At the r2SCAN+rVV10 level, Tl4CrSe4 [C2/m] shows an E_form of -0.50 eV per atom. At the r²SCAN level, ScNiPdAu [I-4m2] shows a DOS at E_F with SOC of 0.37 per eV per atom.